Computed values

When the LaAl2Ge2 (11-20) surface (No. 164) (6.4 Å thick) is calculated with r2SCAN meta-GGA, the electronic DOS in a window of about ±0.2 eV centered on the Fermi energy is 0.328 states/eV per atom.
We ran r²SCAN-L on a sheet of ZrSnS3Se (Cm) (2 layers) (remark: doubtful) and found that its ionization potential is 6.40 eV.
When the neutral point defect V_Ge in PtGeTe (No. 198) (vs. pure elements, 24 atoms/cell) is calculated with r²SCAN+SOC (remark: doubtful: it includes the strain energy of another functional's geometry), the energy of formation is 2.45 eV.
We ran TM on the neutral point defect Pd_Sn (site 2 of 2) in Pd12Sn3Bi (No. 123) (supercell of 32 atoms) and found that its electronic DOS in a window of about ±0.4 eV centered on the Fermi energy is 0.622 states/eV per atom.
We ran HSEsol on the point defect Si_C in Zr2NbCN2 (No. 164) (25% Si doping) and found that its electronic DOS in a window of about ±0.4 eV centered on the Fermi energy is 0.259 states/eV per atom.
We ran SCAN+rVV10 on a (100) film of NbFe4B2 (thickness t ≈ 8 Å (ordered-cell indices), Os substitution at the outermost Fe sites) and found that its electronic DOS in a window of about ±0.2 eV centered on the Fermi energy is 0.923 states/eV per atom.
We ran TM on the neutral point defect Ni_Ir (8-fold site) in Ir2RhNiAl4 (No. 99) (supercell of 32 atoms) and found that its electronic DOS in a window of about ±0.4 eV centered on the Fermi energy is 0.354 states/eV per atom.
When the neutral point defect V_Au (site 4 of 7) in PdAu14In (No. 38) (supercell of 32 atoms) is calculated with DFT (PBEsol), the electronic DOS in a window of about ±0.4 eV centered on the Fermi energy is 0.294 states/eV per atom.
We ran PET-OMat-S (machine-learned potential) on Pd2Ge2SeS (No. 4) and found that its S-wave velocity of the polycrystalline material is 2.574 km s⁻¹ and its ΘD (elastic) is 324.2 K.
We ran r2SCAN meta-GGA on the Cs4RhO4 (010) surface (No. 12) (6.6 Å thick) and found that its surface energy σ is 0.36 J/m^2.
We ran rev-vdW-DF2 on a sheet of V2Se3 (No. 12) (2 ML) and found that its workfunction is 5.16 eV.
When the point defect O_F in LuF3 (No. 221) (1 out of 24) is calculated with r2SCAN meta-GGA, the a-axis lattice constant is 4.270 Å, the avg. dopant–NN distance (2 neighbors) is 2.159 Å and the change in average atomic volume is 0.321 %.
When C substituting for N in Ti3GeN2 (P63/mmc) (1 in 16) is calculated with PET-OMAD-S (machine-learned potential), the substitution energy is 1.75 eV.
We ran DFT (PBEsol) on a (110) film of Ca2PdAu (t ≈ 10 Å, outermost Ca atoms replaced with Ba) and found that its workfunction is 2.02 eV.
We ran r2SCAN meta-GGA on the point defect Zn_Cd (site 2 of 3) in ordered Mg0.125Cd0.875O (No. 156) (1 out of 21) and found that its substitution energy is -0.71 eV.
We ran DFT-LDA on the point defect Si_Al (site 4 of 4) in Al2BP2As (No. 156) (1 out of 16) (remark: doubtful: it includes the strain energy of another functional's geometry) and found that its substitution energy is 1.00 eV.
When the Mg4Sn3 (110) surface (No. 71) (7.9 Å thick) is calculated with r²SCAN+D3(BJ), the workfunction is 3.83 eV.
We ran optB88-vdW on the SrPd2Ge2 (100) surface (No. 139) (4.4 Å thick) and found that its electronic DOS in a window of about ±0.2 eV centered on the Fermi energy is 0.699 states/eV per atom.
We ran HSE06 hybrid DFT on Se substituting for O (site 3 of 3) in WPO5 (C2/c) (1 in 20) (remark: doubtful: the average over energy may be far from the value at the Fermi level itself, and can even change the other way) and found that its electronic DOS in a window of about ±0.4 eV centered on the Fermi energy is 0.233 states/eV per atom.
We ran r2SCAN meta-GGA on the neutral point defect V_Ru in RuSn (No. 221) (tin-rich, 32 atoms/cell) and found that its energy of formation is 0.16 eV.
When Cu2GeTe3 (Cmc21) is calculated with MACE-MPA-0 (machine-learned potential), the Hill shear modulus is 16.07 GPa, the Young's modulus E in the Hill approximation is 42.90 GPa, the highest zone-center phonon frequency of the computed cell is 195.3 cm-1, the νH is 0.335, the polycrystalline longitudinal sound velocity is 3.340 km s⁻¹ and the S-wave velocity of the polycrystalline material is 1.664 km s⁻¹.
When the (100) surface of LiAgSO4 (I-4) (10.1 Å film) is calculated with HSE06 hybrid DFT, the ionization potential is 7.93 eV.
We ran r²SCAN+SOC on the point defect Mo_Ti in MoSi2-type Ti2Pd (1 out of 18) and found that its electronic DOS in a window of about ±0.4 eV centered on the Fermi energy is 0.768 states/eV per atom.
We ran r2SCAN meta-GGA on the neutral point defect Ge_Sn (site 3 of 3) in ordered Sn0.5Ge0.5Te (No. 5) (supercell of 36 atoms) and found that its average outward movement of the atoms coordinating the defect site is -0.066 Å and its largest displacement of a host atom is 0.098 Å.
When a neutral Si-on-Cu antisite in ScRhCuSi2 (I-4m2) (25-atom cell) is calculated with SCAN+rVV10, the electronic DOS in a window of about ±0.4 eV centered on the Fermi energy is 0.470 states/eV per atom.
When the neutral point defect V_Sc (13-fold site) in Sc4RuAg3 (No. 123) (vs. pure elements, 32 atoms/cell) is calculated with HSE06 hybrid DFT (remark: doubtful: it includes the strain energy of another functional's geometry), the energy of formation is 3.64 eV.
We ran BEEF-vdW on the point defect Au_Ni in Rh2NiAl (No. 225) (1 out of 8) (remark: doubtful: it includes the strain energy of another functional's geometry) and found that its substitution energy is 0.85 eV.
We ran DFT (PBEsol) on the neutral point defect V_Nb in NbNiCuAl (No. 216) (supercell of 32 atoms) and found that its electronic DOS in a window of about ±0.4 eV centered on the Fermi energy is 0.391 states/eV per atom.
When Ir2MgAl (No. 123) is calculated with r2SCAN meta-GGA, the electronic DOS in a window of about ±0.4 eV centered on the Fermi energy is 0.328 states/eV per atom, the Hill shear modulus is 121.0 GPa, the Young's modulus E in the Hill approximation is 303.5 GPa, the elastic stiffness coefficient c11 is 373.9 GPa, the elastic stiffness coefficient c12 is 110.2 GPa and the elastic stiffness coefficient c13 is 133.4 GPa.
We ran TM on the (100) surface of Cu4Al (P21/m) (8.4 Å film) and found that its electronic DOS in a window of about ±0.2 eV centered on the Fermi energy is 0.390 states/eV per atom.
When MgAg3ZnGa (No. 11) is calculated with PET-OMat-S (machine-learned potential), the Hill shear modulus is 22.01 GPa, the Young's modulus E in the Hill approximation is 59.81 GPa, the νH is 0.359, the polycrystalline longitudinal sound velocity is 3.635 km s⁻¹, the S-wave velocity of the polycrystalline material is 1.705 km s⁻¹ and the ΘD (elastic) is 219.4 K.
When LaPdGa2Al4 (No. 123) is calculated with OFR2, the electronic DOS in a window of about ±0.4 eV centered on the Fermi energy is 0.240 states/eV per atom.